{"formula": "zinc blende ZnS", "sg": "F-43m", "xc": "GW (G0W0 from PBE)", "calculated band gap Eg [eV]": 3.51, "measured": "band gap = 3.54 eV (sphalerite, 298 K)"}
{"formula": "CuIn4", "sg": "C2/m", "xc": "PBE+SOC", "density of states within about 0.2 eV of the Fermi energy [states/eV per atom]": 0.445}